Formula; Symmetry; Functional; Computed E_gap [eV]
Mo3VS2Se6; Pm; r2SCAN-L; 0.0